reaction Ti(C6H6)2* → Ti(C6H6)* + C6H6* on Si-terminated C54-TiSi2(111) precovered with 17.6 Si per nm², periodic surface cell of 1.82 square nanometres by RPBE//rev-vdW-DF2 (remark: the layer is metastable; DFT didn't follow the whole path; the clean surface's cell may differ in width; the clean surface's value is doubtful) -> transition-state energy relative to that on the clean surface, both referenced to the gas phase -0.09 eV
the gas-phase ion-pair formation e⁻ + W(CO)3(NH3) → W(CO)3⁻ + NH3⁺ + e⁻ by ωB97M-V//ωB97X-D3(BJ) (remark: not checked against measurements) -> minimum energy thermochemically required for the reaction at 0 K 10.04 eV
glassy InGaZnO₄, Zn atom (bonded to 4 O; 3.61 Å from the defect) at an O vacancy (charge 0; the missing O was bonded to 3 In and 1 Zn; nearest metals In at 1.3 Å, In at 2.1 Å, Zn at 2.2 Å, In at 2.9 Å and Ga at 3.0 Å) by HSE06 on r2SCAN geometries (remark: such values missed their lab check; a learned potential made the glass; the sign means little, as η is near 1) -> ⁶⁷Zn C_Q -11.9 MHz
bare Cu(111), bis(cyclopentadienyl)ruthenium adsorbed, 0.88 nm² cell by optB88-vdW//r2SCAN+rVV10 (remark: not checked against measurements) -> molecular ΔE_ads (negative for binding) -0.68 eV
N1 Ti1 (Fm-3m) by DFT (r2SCAN) -> frozen-ion bulk modulus K (uniform strain) 293 GPa
otherwise H-covered Si(001)-2×1, reaction SiH2CH3* + H* → SiH2* + CH4(g) (elimination from an adsorbed fragment; the group's CH3 leaves with the other site's H) at the two atoms of one dimer (Si-SiH2CH3 and Si-H), 2.36 nm² cell by HSE06-D3(BJ)//r2SCAN+rVV10 (remark: not checked against measurements) -> reaction energy including product desorption, at the best site found 1.16 eV
NH₂-functionalized (101) face of α-cristobalite SiO₂ (4.9 groups/nm²), band of the rock of CH3 bonded to Si (the highest in wavenumber of 3 such; 3 modes per cell) at the reacting site after the step N-H* + SiMe3(NMe2) → N-SiMe3* + HNMe2, slab model with a cell area of 1.6 nm² by rev-vdW-DF2 (remark: not checked against measurements; one of several forms of this termination; the product may have lower forms) -> infrared intensity per cell for polarization perpendicular to the surface 43 km/mol
amorphous In-Zn-O with In:Zn = 1:3, Zn atom (bonded to 4 O; 3.67 Å from the defect) at interstitial H (charge -1; as H on metal; nearest metals Zn at 1.8 Å, Zn at 1.9 Å, In at 2.1 Å, Zn at 2.9 Å and Zn at 3.0 Å) by LAK on r2SCAN geometries (remark: such values missed their lab check; a learned potential made the glass; usually not the lowest form at this charge) -> ⁶⁷Zn C_Q 20.7 MHz